With r²SCAN, we obtain for ordered Hf0.25Zr0.75P (space group Pm-3m, #221) an interband ε2 at 3 eV of 11 and an interband ε2 at 5 eV of 9.5.
Calculations on PdSnSb (space group F-43m) with r²SCAN yield an interband ε2 at 3 eV of 11 and an interband ε2 at 5 eV of 7.6.
Calculations on Y4SiSeS2 (space group P2/m) with r²SCAN yield an interband ε2 at 0.5 eV of 14, an interband ε2 at 0.75 eV of 9.9, an interband ε2 at 1 eV of 5.4, an interband ε2 at 1.25 eV of 4.1, an interband ε2 at 1.5 eV of 3.9 and an interband ε2 at 2 eV of 6.1.
With r²SCAN, we obtain for MgPd2Al9 (space group I41/amd) an interband ε2 at 3 eV of 15 and an interband ε2 at 5 eV of 4.9.
With r²SCAN, we obtain for NiPdPtSn (space group P4/nmm) an interband ε2 at 3 eV of 10 and an interband ε2 at 5 eV of 7.2.
Calculations on CaPt4Ga2Al (space group R-3m, #166) with r²SCAN yield an interband ε2 at 0.5 eV of 47, an interband ε2 at 0.75 eV of 49, an interband ε2 at 1 eV of 36, an interband ε2 at 1.25 eV of 22, an interband ε2 at 1.5 eV of 20 and an interband ε2 at 2 eV of 15.
Calculations on Mg5Pt4Ag (space group P4/mmm, #123) with r²SCAN yield an interband ε2 at 3 eV of 8.1 and an interband ε2 at 5 eV of 4.5.
Calculations on Au2TiAl (space group P4/mmm, #123) with r²SCAN yield an interband ε2 at 3 eV of 13 and an interband ε2 at 5 eV of 6.1.
Calculations on Y2CoGaC (space group P4/mmm) with r²SCAN yield an interband ε2 at 0.5 eV of 71, an interband ε2 at 0.75 eV of 49, an interband ε2 at 1 eV of 23, an interband ε2 at 1.25 eV of 26, an interband ε2 at 1.5 eV of 20 and an interband ε2 at 2 eV of 20.
Calculations on CaZnGa3 (space group I4mm, #107) with r²SCAN yield an interband ε2 at 0.5 eV of 13, an interband ε2 at 0.75 eV of 16, an interband ε2 at 1 eV of 18, an interband ε2 at 1.25 eV of 16, an interband ε2 at 1.5 eV of 21 and an interband ε2 at 2 eV of 31.
With r²SCAN, we obtain for HfNb2Mo3 (space group P4/mmm, #123) an interband ε2 at 3 eV of 20 and an interband ε2 at 5 eV of 17.
With r²SCAN, we obtain for VFeCoRu (space group Pmmm, #47) an interband ε2 at 0.5 eV of 54, an interband ε2 at 0.75 eV of 37, an interband ε2 at 1 eV of 32, an interband ε2 at 1.25 eV of 33, an interband ε2 at 1.5 eV of 43 and an interband ε2 at 2 eV of 32.
With r²SCAN, we obtain for RhAl6Si2 (space group P-62m) an interband ε2 at 0.5 eV of 35, an interband ε2 at 0.75 eV of 44, an interband ε2 at 1 eV of 28, an interband ε2 at 1.25 eV of 26, an interband ε2 at 1.5 eV of 33 and an interband ε2 at 2 eV of 47.
With r²SCAN, we obtain for Sr2Ag4SnGe3 (space group P-4m2, #115) an interband ε2 at 0.5 eV of 65, an interband ε2 at 0.75 eV of 38, an interband ε2 at 1 eV of 35, an interband ε2 at 1.25 eV of 18, an interband ε2 at 1.5 eV of 10 and an interband ε2 at 2 eV of 6.0.
With r²SCAN, we obtain for YMgPt2 (space group P4/mmm, #123) an interband ε2 at 3 eV of 6.1 and an interband ε2 at 5 eV of 7.4.
With r²SCAN, we obtain for Sr2Pt5Si4 (space group Fmmm, #69) an interband ε2 at 0.5 eV of 79, an interband ε2 at 0.75 eV of 40, an interband ε2 at 1 eV of 22, an interband ε2 at 1.25 eV of 19, an interband ε2 at 1.5 eV of 14 and an interband ε2 at 2 eV of 11.
Calculations on YAuSi2 (space group P2_1/m, #11) with r²SCAN yield an interband ε2 at 0.5 eV of 72, an interband ε2 at 0.75 eV of 47, an interband ε2 at 1 eV of 37, an interband ε2 at 1.25 eV of 30, an interband ε2 at 1.5 eV of 26 and an interband ε2 at 2 eV of 23.
With r²SCAN, we obtain for Hf2AlGe4 (space group P-4m2, #115) an interband ε2 at 3 eV of 18 and an interband ε2 at 5 eV of 12.
With r²SCAN, we obtain for LaHfCo (space group P4/nmm) an interband ε2 at 3 eV of 18 and an interband ε2 at 5 eV of 8.3.
Calculations on Y3AlC3 (space group Pmma) with r²SCAN+rVV10 yield an interband ε2 at 3 eV of 8.4 and an interband ε2 at 5 eV of 5.8.
With r²SCAN, we obtain for V5Si3N (space group P6_3/mcm, #193) an interband ε2 at 3 eV of 12 and an interband ε2 at 5 eV of 9.1.
With r²SCAN, we obtain for La6CoRuIn2 (space group Fm-3m, #225) an interband ε2 at 0.5 eV of 51, an interband ε2 at 0.75 eV of 60, an interband ε2 at 1 eV of 48, an interband ε2 at 1.25 eV of 21, an interband ε2 at 1.5 eV of 21 and an interband ε2 at 2 eV of 16.
With r²SCAN, we obtain for ScV2Ru3 (space group P4/mmm, #123) an interband ε2 at 3 eV of 28 and an interband ε2 at 5 eV of 13.
With r²SCAN, we obtain for ErIr2Si2 (space group I4/mmm, #139) an interband ε2 at 3 eV of 12 and an interband ε2 at 5 eV of 8.8.
With r²SCAN, we obtain for Zr4AuGa (space group P4/mcc, #124) an interband ε2 at 3 eV of 11 and an interband ε2 at 5 eV of 7.8.
Calculations on La2YbH8 (space group Immm, #71) with r²SCAN yield an interband ε2 at 0.5 eV of 5.3, an interband ε2 at 0.75 eV of 3.0, an interband ε2 at 1 eV of 2.4, an interband ε2 at 1.25 eV of 2.5, an interband ε2 at 1.5 eV of 2.8 and an interband ε2 at 2 eV of 2.0.
With r²SCAN+rVV10, we obtain for BaSrAu2Bi2 (space group P-3m1, #164) an interband ε2 at 3 eV of 10 and an interband ε2 at 5 eV of 6.4.
Calculations on Zr2Pd3Au2 (space group C2/m, #12) with r²SCAN yield an interband ε2 at 0.5 eV of 26, an interband ε2 at 0.75 eV of 24, an interband ε2 at 1 eV of 20, an interband ε2 at 1.25 eV of 21, an interband ε2 at 1.5 eV of 21 and an interband ε2 at 2 eV of 21.
With r²SCAN, we obtain for Mn3Co3Ga2 (space group Pmmm, #47) an interband ε2 at 0.5 eV of 43, an interband ε2 at 0.75 eV of 48, an interband ε2 at 1 eV of 40, an interband ε2 at 1.25 eV of 35, an interband ε2 at 1.5 eV of 27 and an interband ε2 at 2 eV of 19.
Calculations on Ca3AgGe3 (space group Cmcm, #63) with r²SCAN yield an interband ε2 at 3 eV of 13 and an interband ε2 at 5 eV of 5.8.
With r²SCAN, we obtain for La2PdGa7 (space group P4mm, #99) an interband ε2 at 3 eV of 17 and an interband ε2 at 5 eV of 7.6.
With r²SCAN, we obtain for Sr2CuRhO6 (space group I4/m, #87) an interband ε2 at 0.5 eV of 17, an interband ε2 at 0.75 eV of 13, an interband ε2 at 1 eV of 14, an interband ε2 at 1.25 eV of 10, an interband ε2 at 1.5 eV of 11 and an interband ε2 at 2 eV of 9.2.